{"formula": "Ru(0001) (clean surface)", "case": "reaction [C5H7N2]* + Ru(tmm)(CO)3 → [C5H7N2]Ru(tmm)(CO)2* + CO (Ru(tmm)(CO)3 = tricarbonyl(trimethylenemethane)ruthenium) at a full inhibitor layer of 1,3-dimethylimidazol-2-ylidene (bound by IMe → C5H7N2* + ½ H2; 3.8 per nm²), less one molecule per cell,, A = 1.57 nm² per cell", "xc": "r2SCAN+rVV10", "remark": "not checked against measurements", "energy change of reaction from isolated reactants to adsorbed products [eV]": -0.22, "reaction energy from the separated reactants to the separated products [eV]": 1.19}